First-principles data

formula; case; method; remark; Mo 3d5/2 binding energy (referenced to the Fermi level, calibrated to one measured line) [eV]; XPS chemical shift of Mo 3d5/2 from the substrate component [eV]
Mo(110), with half a layer of O in threefold hollows (2×1); "surface Mo atom (bonded to 2 O and 10 Mo, and to O of the adsorbate; 1.1 Å below the adsorbate-free surface's top heavy atom) beside intact adsorbed MoOCl4, coverage 0.89 per nm²"; RPBE ΔSCF on r2SCAN+rVV10 geometries; "its lab check passed, but had no case like this; partly dissociated, with a bond stretched by over 18%; at best metastable, as a reacted form is lower"; 228.38; 0.49